Simulation summary

At the ωB97X-D3(BJ) level, RhCl(CO) + Cl₂ → RhCl₃(CO) (gas phase, oxidative addition) (remark: spin-contaminated) shows a transition-state entropy at 298 K and 1 bar relative to the separated reactants, singlet path of -131.8 J/(mol K) and a ZPE contribution to the activation enthalpy ΔH‡ relative to separated reactants, singlet path of 2.1 kJ mol⁻¹.
According to ωB97X-D3(BJ), the gas-phase ligand exchange between Ta(N(CH₃)₂)5 and SiH₂Cl₂ yielding Ta(N(CH₃)₂)4(SiHCl₂) and HN(CH₃)₂ has an entropy of the singlet transition state for step 1 of 2 relative to the separated reactants at 298 K and 1 bar of -164.0 J/(mol K) and a ZPE correction to the TS enthalpy relative to the isolated reactants (singlet surface, step 1 of 2) of -2.3 kJ mol⁻¹.